Formula & Symmetry & Functional & Average volume per atom [Å³ per atom] \\
\hline
tetragonal Lu1 O8 V2 Y1 & I$\bar{4}$, #82 & r²SCAN & 11.6 \\
orthorhombic Br1 Ca1 Cs1 I3 Tl1 & Imm2, #44 & GGA-PBEsol & 43.3 \\